Relaxed structures from a DFT study of an ordered alloy with Ga on 1 of 16 Ru sites in Ru (P63/mmc); neutral Ru15Ga cell of symmetry P-6m2, in tension along [0001]

They can include metastable forms, forms that only their symmetry keeps from distorting, and reference structures, such as a clean host or a free molecule. Many lattices were held, and may come from another functional.

The crystal with its guest (Ru15Ga), relaxed in r2SCAN with the lattice free:
{"group": "P-6m2", "cell": {"a": 5.414, "c": 8.54}, "sites": [["Ga", "1a", 0, 0, 0], ["Ru", "1b", 0, 0, 0.5], ["Ru", "2i", "2/3", "1/3", 0.2499], ["Ru", "3j", 0.5019, 0.0038, 0], ["Ru", "3k", 0.5019, 0.0039, 0.5], ["Ru", "6n", 0.1664, 0.3328, 0.2533]]}

The crystal with its guest (Ru15Ga), relaxed in r2SCAN with its tensile strain held at 1% and its other strains free:
{"group": "P-6m2", "cell": {"a": 5.4, "c": 8.626}, "sites": [["Ga", "1e", "2/3", "1/3", 0], ["Ru", "1f", "2/3", "1/3", 0.5], ["Ru", "2h", "1/3", "2/3", 0.2498], ["Ru", "3j", 0.1685, 0.337, 0], ["Ru", "3k", 0.1687, 0.3373, 0.5], ["Ru", "6n", 0.3337, 0.1668, 0.254]]}

The crystal with its guest (Ru15Ga), relaxed in r2SCAN with its tensile strain held at 2.5% and its other strains free:
{"group": "P-6m2", "cell": {"a": 5.382, "c": 8.754}, "sites": [["Ga", "1a", 0, 0, 0], ["Ru", "1b", 0, 0, 0.5], ["Ru", "2i", "2/3", "1/3", 0.2495], ["Ru", "3j", 0.5017, 0.0033, 0], ["Ru", "3k", 0.5021, 0.0042, 0.5], ["Ru", "6n", 0.1666, 0.3333, 0.2551]]}

The crystal with its guest (Ru15Ga), relaxed in r2SCAN with its tensile strain held at 5% and its other strains free:
{"group": "P-6m2", "cell": {"a": 5.355, "c": 8.967}, "sites": [["Ga", "1a", 0, 0, 0], ["Ru", "1b", 0, 0, 0.5], ["Ru", "2i", "2/3", "1/3", 0.2487], ["Ru", "3j", 0.5013, 0.0027, 0], ["Ru", "3k", 0.5022, 0.0044, 0.5], ["Ru", "6n", 0.1669, 0.3338, 0.2574]]}

The crystal with its guest (Ru15Ga), relaxed in r2SCAN with its tensile strain held at 7.5% and its other strains free:
{"group": "P-6m2", "cell": {"a": 5.329, "c": 9.181}, "sites": [["Ga", "1e", "2/3", "1/3", 0], ["Ru", "1f", "2/3", "1/3", 0.5], ["Ru", "2h", "1/3", "2/3", 0.2457], ["Ru", "3j", 0.1674, 0.3349, 0], ["Ru", "3k", 0.169, 0.338, 0.5], ["Ru", "6n", 0.3321, 0.166, 0.261]]}

The crystal with its guest (Ru15Ga), relaxed in r2SCAN with its tensile strain held at 10% and its other strains free:
{"group": "P-6m2", "cell": {"a": 5.306, "c": 9.394}, "sites": [["Ga", "1a", 0, 0, 0], ["Ru", "1b", 0, 0, 0.5], ["Ru", "2i", "2/3", "1/3", 0.2377], ["Ru", "3j", 0.0001, 0.5001, 0], ["Ru", "3k", 0.5029, 0.0057, 0.5], ["Ru", "6n", 0.1675, 0.335, 0.2658]]}

The crystal with its guest (Ru15Ga), relaxed in r2SCAN with its tensile strain held at 15% and its other strains free:
{"group": "P-6m2", "cell": {"a": 5.257, "c": 9.821}, "sites": [["Ga", "1a", 0, 0, 0], ["Ru", "1b", 0, 0, 0.5], ["Ru", "2i", "2/3", "1/3", 0.2228], ["Ru", "3j", 0.0032, 0.5016, 0], ["Ru", "3k", 0.5042, 0.0083, 0.5], ["Ru", "6n", 0.1671, 0.3343, 0.276]]}

The crystal with its guest (Ru15Ga), relaxed in r2SCAN with its tensile strain held at 12.5% and its other strains free:
{"group": "P-6m2", "cell": {"a": 5.281, "c": 9.608}, "sites": [["Ga", "1e", "2/3", "1/3", 0], ["Ru", "1f", "2/3", "1/3", 0.5], ["Ru", "2h", "1/3", "2/3", 0.2284], ["Ru", "3j", 0.1657, 0.3313, 0], ["Ru", "3k", 0.1703, 0.3406, 0.5], ["Ru", "6n", 0.3324, 0.1662, 0.2712]]}

The crystal with its guest (Ru15Ga), relaxed in r2SCAN with its tensile strain held at 17.5% and its other strains free:
{"group": "P-6m2", "cell": {"a": 5.234, "c": 10.035}, "sites": [["Ga", "1a", 0, 0, 0], ["Ru", "1b", 0, 0, 0.5], ["Ru", "2i", "2/3", "1/3", 0.2178], ["Ru", "3j", 0.0038, 0.5019, 0], ["Ru", "3k", 0.5053, 0.0106, 0.5], ["Ru", "6n", 0.1667, 0.3333, 0.2812]]}

The crystal with its guest (Ru15Ga), relaxed in PBEsol with the lattice free:
{"group": "P-6m2", "cell": {"a": 5.389, "c": 8.515}, "sites": [["Ga", "1a", 0, 0, 0], ["Ru", "1b", 0, 0, 0.5], ["Ru", "2i", "2/3", "1/3", 0.2499], ["Ru", "3j", 0.5017, 0.0035, 0], ["Ru", "3k", 0.5018, 0.0037, 0.5], ["Ru", "6n", 0.1666, 0.3331, 0.2533]]}

The crystal with its guest (Ru15Ga), relaxed in PBEsol with its tensile strain held at 1% and its other strains free:
{"group": "P-6m2", "cell": {"a": 5.376, "c": 8.6}, "sites": [["Ga", "1e", "2/3", "1/3", 0], ["Ru", "1f", "2/3", "1/3", 0.5], ["Ru", "2h", "1/3", "2/3", 0.2498], ["Ru", "3j", 0.1683, 0.3366, 0], ["Ru", "3k", 0.1685, 0.3371, 0.5], ["Ru", "6n", 0.3334, 0.1667, 0.254]]}

The crystal with its guest (Ru15Ga), relaxed in PBEsol with its tensile strain held at 2.5% and its other strains free:
{"group": "P-6m2", "cell": {"a": 5.357, "c": 8.728}, "sites": [["Ga", "1e", "2/3", "1/3", 0], ["Ru", "1f", "2/3", "1/3", 0.5], ["Ru", "2h", "1/3", "2/3", 0.2495], ["Ru", "3j", 0.1682, 0.3363, 0], ["Ru", "3k", 0.1686, 0.3373, 0.5], ["Ru", "6n", 0.3331, 0.1665, 0.2551]]}

The crystal with its guest (Ru15Ga), relaxed in PBEsol with its tensile strain held at 5% and its other strains free:
{"group": "P-6m2", "cell": {"a": 5.331, "c": 8.941}, "sites": [["Ga", "1e", "2/3", "1/3", 0], ["Ru", "1f", "2/3", "1/3", 0.5], ["Ru", "2h", "1/3", "2/3", 0.2488], ["Ru", "3j", 0.1679, 0.3358, 0], ["Ru", "3k", 0.1687, 0.3374, 0.5], ["Ru", "6n", 0.3325, 0.1662, 0.2574]]}

The crystal with its guest (Ru15Ga), relaxed in PBEsol with its tensile strain held at 7.5% and its other strains free:
{"group": "P-6m2", "cell": {"a": 5.307, "c": 9.154}, "sites": [["Ga", "1a", 0, 0, 0], ["Ru", "1b", 0, 0, 0.5], ["Ru", "2i", "2/3", "1/3", 0.2476], ["Ru", "3j", 0.5008, 0.0016, 0], ["Ru", "3k", 0.502, 0.004, 0.5], ["Ru", "6n", 0.1675, 0.335, 0.2602]]}

The crystal with its guest (Ru15Ga), relaxed in PBEsol with its tensile strain held at 10% and its other strains free:
{"group": "P-6m2", "cell": {"a": 5.283, "c": 9.366}, "sites": [["Ga", "1a", 0, 0, 0], ["Ru", "1b", 0, 0, 0.5], ["Ru", "2i", "2/3", "1/3", 0.2403], ["Ru", "3j", 0.5001, 0.0002, 0], ["Ru", "3k", 0.5025, 0.0049, 0.5], ["Ru", "6n", 0.1677, 0.3354, 0.265]]}

The crystal with its guest (Ru15Ga), relaxed in PBEsol with its tensile strain held at 15% and its other strains free:
{"group": "P-6m2", "cell": {"a": 5.234, "c": 9.792}, "sites": [["Ga", "1a", 0, 0, 0], ["Ru", "1b", 0, 0, 0.5], ["Ru", "2i", "2/3", "1/3", 0.2241], ["Ru", "3j", 0.0025, 0.5013, 0], ["Ru", "3k", 0.5031, 0.0063, 0.5], ["Ru", "6n", 0.1673, 0.3347, 0.2741]]}

The crystal with its guest (Ru15Ga), relaxed in PBEsol with its tensile strain held at 17.5% and its other strains free:
{"group": "P-6m2", "cell": {"a": 5.21, "c": 10.005}, "sites": [["Ga", "1a", 0, 0, 0], ["Ru", "1b", 0, 0, 0.5], ["Ru", "2i", "2/3", "1/3", 0.2189], ["Ru", "3j", 0.0032, 0.5016, 0], ["Ru", "3k", 0.5039, 0.0077, 0.5], ["Ru", "6n", 0.167, 0.3339, 0.279]]}

The crystal with its guest (Ru15Ga), relaxed in PBEsol with its tensile strain held at 12.5% and its other strains free:
{"group": "P-6m2", "cell": {"a": 5.258, "c": 9.579}, "sites": [["Ga", "1e", "2/3", "1/3", 0], ["Ru", "1f", "2/3", "1/3", 0.5], ["Ru", "2h", "1/3", "2/3", 0.2303], ["Ru", "3j", 0.1659, 0.3318, 0], ["Ru", "3k", 0.1695, 0.3389, 0.5], ["Ru", "6n", 0.3318, 0.1659, 0.2696]]}

The crystal with its guest (Ru15Ga), relaxed in RPBE with the lattice free:
{"group": "P-6m2", "cell": {"a": 5.478, "c": 8.648}, "sites": [["Ga", "1a", 0, 0, 0], ["Ru", "1b", 0, 0, 0.5], ["Ru", "2i", "2/3", "1/3", 0.2499], ["Ru", "3j", 0.5019, 0.0038, 0], ["Ru", "3k", 0.502, 0.004, 0.5], ["Ru", "6n", 0.1666, 0.3333, 0.2537]]}

The crystal with its guest (Ru15Ga), relaxed in RPBE with its tensile strain held at 1% and its other strains free:
{"group": "P-6m2", "cell": {"a": 5.464, "c": 8.735}, "sites": [["Ga", "1a", 0, 0, 0], ["Ru", "1b", 0, 0, 0.5], ["Ru", "2i", "2/3", "1/3", 0.2498], ["Ru", "3j", 0.5018, 0.0036, 0], ["Ru", "3k", 0.5021, 0.0041, 0.5], ["Ru", "6n", 0.1667, 0.3334, 0.2543]]}

The crystal with its guest (Ru15Ga), relaxed in RPBE with its tensile strain held at 2.5% and its other strains free:
{"group": "P-6m2", "cell": {"a": 5.446, "c": 8.864}, "sites": [["Ga", "1a", 0, 0, 0], ["Ru", "1b", 0, 0, 0.5], ["Ru", "2i", "2/3", "1/3", 0.2495], ["Ru", "3j", 0.5016, 0.0032, 0], ["Ru", "3k", 0.5022, 0.0043, 0.5], ["Ru", "6n", 0.1669, 0.3338, 0.2556]]}

The crystal with its guest (Ru15Ga), relaxed in RPBE with its tensile strain held at 5% and its other strains free:
{"group": "P-6m2", "cell": {"a": 5.419, "c": 9.081}, "sites": [["Ga", "1a", 0, 0, 0], ["Ru", "1b", 0, 0, 0.5], ["Ru", "2i", "2/3", "1/3", 0.2487], ["Ru", "3j", 0.5013, 0.0026, 0], ["Ru", "3k", 0.5022, 0.0045, 0.5], ["Ru", "6n", 0.1672, 0.3344, 0.258]]}

The crystal with its guest (Ru15Ga), relaxed in RPBE with its tensile strain held at 7.5% and its other strains free:
{"group": "P-6m2", "cell": {"a": 5.394, "c": 9.297}, "sites": [["Ga", "1a", 0, 0, 0], ["Ru", "1b", 0, 0, 0.5], ["Ru", "2i", "2/3", "1/3", 0.246], ["Ru", "3j", 0.5008, 0.0015, 0], ["Ru", "3k", 0.5023, 0.0047, 0.5], ["Ru", "6n", 0.1675, 0.335, 0.2616]]}

The crystal with its guest (Ru15Ga), relaxed in RPBE with its tensile strain held at 10% and its other strains free:
{"group": "P-6m2", "cell": {"a": 5.372, "c": 9.513}, "sites": [["Ga", "1a", 0, 0, 0], ["Ru", "1b", 0, 0, 0.5], ["Ru", "2i", "2/3", "1/3", 0.2386], ["Ru", "3j", 0.5001, 0.0001, 0], ["Ru", "3k", 0.5028, 0.0055, 0.5], ["Ru", "6n", 0.1675, 0.3351, 0.2663]]}

The crystal with its guest (Ru15Ga), relaxed in RPBE with its tensile strain held at 15% and its other strains free:
{"group": "P-6m2", "cell": {"a": 5.323, "c": 9.945}, "sites": [["Ga", "1a", 0, 0, 0], ["Ru", "1b", 0, 0, 0.5], ["Ru", "2i", "2/3", "1/3", 0.2236], ["Ru", "3j", 0.0028, 0.5014, 0], ["Ru", "3k", 0.504, 0.008, 0.5], ["Ru", "6n", 0.1671, 0.3341, 0.2763]]}

The crystal with its guest (Ru15Ga), relaxed in RPBE with its tensile strain held at 12.5% and its other strains free:
{"group": "P-6m2", "cell": {"a": 5.346, "c": 9.729}, "sites": [["Ga", "1a", 0, 0, 0], ["Ru", "1b", 0, 0, 0.5], ["Ru", "2i", "2/3", "1/3", 0.2293], ["Ru", "3j", 0.0016, 0.5008, 0], ["Ru", "3k", 0.5034, 0.0068, 0.5], ["Ru", "6n", 0.1673, 0.3346, 0.2713]]}
